First-principles data

We ran r²SCAN on Mg2AgAl in Pmmm and found that its ρλ figure of merit along the worst transport axis is 11.2 ×10⁻¹⁶ Ω m². When orthorhombic Ca$_2$Pd$_6$SiP in Pmmn, No. 59 is calculated with r²SCAN, the ε$_2$ at 3 eV excluding the intraband (Drude) term is 11 and the ε$_2$ at 5 eV excluding the intraband (Drude) term is 4.9. When tetragonal BaLa$_4$Au$_5$ in P4/mmm, No. 123 is calculated with r²SCAN, the stiffness matrix element C$_{11}$ is 90.3 GPa, the stiffness matrix element C$_{12}$ is 49.4 GPa, the stiffness matrix element C$_{13}$ is 48.0 GPa, the stiffness matrix element C$_{33}$ is 92.4 GPa, the stiffness matrix element C$_{44}$ is 17.4 GPa and the stiffness matrix element C$_{66}$ is 20.9 GPa. When CsRbNpF6 in P-31c is calculated with HSE06, the calculated band gap is 4.19 eV.